First-principles data

Task: estimate the HSE06-D3(BJ)//r2SCAN+rVV10 with a ωB97M-V cluster correction result for the reaction Si-O-H* + ZrCl4 → Si-O-ZrCl3* + HCl (next cycle's ligand exchange; following O-H* + SiCl4 → O-SiCl3* + HCl and then O-SiCl3* + H2O → O-SiCl2(OH)* + HCl and then O-SiCl2(OH)* + H2O → O-SiCl(OH)2* + HCl and then O-SiCl(OH)2* + H2O → O-Si(OH)3* + HCl; the grafted Si is bonded to one O of the surface) on α-cristobalite SiO2(101) with 4.9 single silanols per nm² (1.63 nm² cell) (remark: r2SCAN+rVV10 missed its lab check on barriers).
Answer: activation barrier (from the adsorbed state) 0.97 eV, transition-state energy (relative to the separated reactants) -0.69 eV, reverse barrier (from the adsorbed products) 0.38 eV and overall barrier (largest rise from any state to a later one, desorption included) 0.97 eV

Task: estimate the RPBE//r2SCAN+rVV10 result for the etch step (*Ge)2(*GeI)GeI + H2O(g) → (*Ge)2(*GeI)Ge(OH) + HI(g) (H2O replacing I) on I-terminated Ge(100)-(2×1) (one I per dimer atom) (simulation cell of 1.28 nm²) (remark: r2SCAN+rVV10 missed its lab check on barriers).
Answer: activation barrier (from the adsorbed state) 0.93 eV, transition-state energy (relative to the separated reactants) 1.27 eV, reverse barrier (from the adsorbed products) 0.90 eV and overall barrier (largest rise from any state to a later one, desorption included) 1.27 eV